{"formula": "Zr2BS", "sg": "R-3m", "xc": "r2SCAN", "current spin polarisation (positive for majority spin) [%]": 0.00, "lowest plasma frequency ωp along any direction [eV]": 2.91, "intraband plasma frequency maximised over crystal directions [eV]": 5.67, "ρλ figure of merit [10⁻¹⁶ Ω m²]": 14.4, "minimum ρλ over the transport axes [10⁻¹⁶ Ω m²]": 10.9, "resistivity–mean free path product along the least favorable axis [10⁻¹⁶ Ω m²]": 39.9}
{"formula": "Sr4Pt intermetallic", "sg": "Cmce", "xc": "r²SCAN+rVV10", "volume per atom [Å^3/atom]": 45.1}
{"formula": "Ru5Rh4", "sg": "I4/mmm", "xc": "r²SCAN+rVV10", "intermediate-to-maximum principal plasma frequency ratio": 0.86, "fraction of incident solar radiation absorbed by a flat surface [%]": 18, "light transmittance τv of a layer of thickness 10 nm under daylight illumination [%]": 7, "plasmonic FOM (−Re ε/Im ε) at 1550 nm": 1.18, "reflectance R at λ = 1550 nm [%]": 91, "1550 nm reflectivity contrast between light polarizations [points]": 1}
{"formula": "BaRh2B2 (barium rhodium boride)", "sg": "I4/mmm", "xc": "r2SCAN", "electrical resistivity due to phonon scattering at 300 K along the least resistive direction [uOhm cm]": 20.13}
{"formula": "D019 WIr3(0001)", "sg": "P6_3/mmc", "xc": "r2SCAN", "surface energy per unit area [J m-2]": 2.78}
{"formula": "Mg3Ni2Hg2 intermetallic", "sg": "Cmmm", "xc": "r²SCAN+rVV10", "volume per atom [Å^3/atom]": 17.2}
{"formula": "CaBi2Te4 (calcium bismuth telluride)", "sg": "R-3m", "case": "(0001) face", "xc": "r2SCAN", "ionisation energy [eV]": 5.76}
{"formula": "Rb2PtC2 (rubidium platinum carbide)", "sg": "P-3m1", "xc": "HSE06", "formation energy from the elements [eV atom⁻¹]": -0.10}